SevenNet-0+D3(BJ) (machine-learned potential) predicts that ordered Ge0.25Si0.75O2 (Cmmm, #65) has an E_form of -2.50 eV/atom. PBE gives Zr2TiSiO8 (I-4, #82) an E_form of -3.12 eV/atom. LDA gives Fe2Co3Au3 (P4mm) (remark: doubtful: it includes the strain energy of another functional's geometry) an E_form of 0.15 eV/atom. revPBE gives SnGeSi2O8 (C2, #5) an E_form of -2.00 eV/atom. PET-MAD-S 1.6 (machine-learned potential) predicts that CuAsF4 (Cmmm, #65) has an E_form of -1.63 eV/atom. PET-OMat-S (machine-learned potential) predicts that SnBi (I-4m2) has an E_form of 0.04 eV/atom. LAK gives Sr2TiMnO6 (P4/mmm, #123) (remark: not the ground state; doubtful: it includes the strain energy of another functional's geometry) an E_form of -3.05 eV/atom. SCAN predicts that PbGa (I-4m2, #119) has an E_form of 0.18 eV/atom. r2SCAN gives ordered Mg0.75Zn0.25Se (P-43m, #215) an E_form of -1.30 eV/atom. PET-MAD-S 1.6 (machine-learned potential) predicts that Ga2Al5P2As5 (R3m, #160) has an E_form of -0.59 eV/atom. LDA gives ordered Mg0.25Zn0.75O (Amm2, #38) (remark: doubtful: it includes the strain energy of another functional's geometry) an E_form of -1.97 eV/atom. PBEsol gives Ba2LaRuO6 (R-3, #148) an E_form of -2.47 eV/atom.